[PBE] K4Nb2S11 (Pca21): E_form = -0.93 eV per atom
[r²SCAN+rVV10] BeTe (F-43m): E_form = -0.46 eV per atom
[r2SCAN] rhombohedral Bi2Se3: E_form = -0.43 eV per atom [experimental value: formation enthalpy = -33.5 kcal/mol (298 K, high-temperature calorimetry)]
[AM05] theta-Fe4Al13: E_form = -0.32 eV per atom
[revPBE] K3Nb2AsSe11 (Cc): E_form = -0.71 eV per atom
[revTPSS] chalcopyrite MgSiP2: E_form = -0.46 eV per atom
[HSEsol] LuCo3 (R-3m): E_form = -0.10 eV per atom
[r2SCAN] cubic Laves phase LuAl2: E_form = -0.54 eV per atom
[BEEF-vdW] Li2CdGeS4 (Pmn21): E_form = -0.91 eV per atom
[r2SCAN] SrHI3O9 (P21/c): E_form = -0.94 eV per atom
[r²SCAN+rVV10] Ba4Ag3Ge20 (Pm-3n): E_form = -0.31 eV per atom
[PBE] Cs4Ge(P2Se6)2 (Pca21) (remark: it relaxed far from the starting structure): E_form = -0.58 eV per atom
[PBEsol] Nd2Zr2O7 (Fd-3m): E_form = -3.50 eV per atom [experimental value: formation enthalpy = -4122 kJ/mol (298 K)]
[BEEF-vdW] Ti4Ni2O (Fd-3m): E_form = -1.04 eV per atom
[r²SCAN0] PbSiO3 (P2/c): E_form = -2.40 eV per atom [experimental value: formation enthalpy = -273.83 kcal/mol (alamosite)]
[r²SCAN+D3] tetragonal Mn2Sb (P4/nmm) (remark: D3 may have made this false): E_form = -0.21 eV per atom [experimental value: formation enthalpy = -7.8 kcal/mol (298 K)]
[PBE0] BaHgSe2 (Pmc21): E_form = -1.35 eV per atom
[PET-OMat (a learned potential that was trained on PBE), at its own relaxed structure and not DFT's] rock salt CsH (Fm-3m): E_form = -0.16 eV per atom [experimental value: formation enthalpy = -13.5 kcal/mol, or -0.293 eV/atom (rock-salt)]
[HSE06] half-Heusler HfCoSb: E_form = -0.60 eV per atom
[r²SCANh] Ir3Ge7-type Mo3Sb7: E_form = -0.01 eV per atom
[LAK] CsYZnSe3 (Cmcm): E_form = -1.63 eV per atom
[vdW-DF2] Cs2AgF4 (Cmce): E_form = -2.38 eV per atom
[optB88-vdW] SrGe2 (P-3m1): E_form = -0.58 eV per atom
[r²SCAN+rVV10] rutile GeO2 (P42/mnm): E_form = -1.90 eV per atom [experimental value: formation enthalpy = -580 kJ/mol (tetragonal, 298 K)]